First-principles data

When a surface Co atom (bonded to 9 Co, and to O of the adsorbate; 0.1 Å above the adsorbate-free surface's top heavy atom) beside the adsorbed product of the step OMe* → H2C=O* + H* (earlier: OMe is adsorbed alone) on bare (0001)-oriented cobalt surface (surface coverage 1.19 nm⁻²) is calculated with RPBE ΔSCF on r2SCAN+rVV10 geometries (remark: its calibration, in a metal, may not carry over; the product may have lower forms; about the mean of a spin-split line), the BE(Co 2p3/2) relative to the Fermi edge with single-line experimental calibration is 778.19 eV.
When a Co atom (in C12H10Co2O6; bonded to 6 C and Co) of reacted dicobalt hexacarbonyl tert-butylacetylene (rearranged) on bare monoclinic ZrO2(-111) (coverage 0.75 per nm²) is calculated with PBEsol ΔSCF on r2SCAN+rVV10 geometries (remark: its lab check passed, but had no case like this; its calibration, in a metal, may not carry over; other products may be lower; less sure for a transition metal in a compound), the binding energy Eb of the cobalt 2p3/2 level with respect to the vacuum level of the surface without adsorbates (calibrated to one measured line) is 786.41 eV.
When a surface Co atom (bonded to 7 Si, and to Cl of the adsorbate; 0.5 Å below the adsorbate-free surface's top heavy atom; one of 2 alike) beside intact adsorbed SnCl4 on clean Si-Co-Si trilayer-terminated CoSi₂(111) (surface coverage 0.91 nm⁻²) is calculated with r2SCAN ΔSCF on r2SCAN+rVV10 geometries (remark: its lab check passed, but had no case like this; partly dissociated, with a bond stretched by over 18%; its calibration, in a metal, may not carry over; at best metastable, as a reacted form is lower), the BE(Co 2p3/2) relative to the Fermi edge with single-line experimental calibration is 778.24 eV.